When ordered Ba0.5Sr0.5ZrO3 in No. 44 is calculated with HSE (remark: doubtful: it includes the strain energy of another functional's geometry), the energy relative to the composition-weighted average of SrZrO3 and BaZrO3 in their Imma forms is 10.24 meV per atom.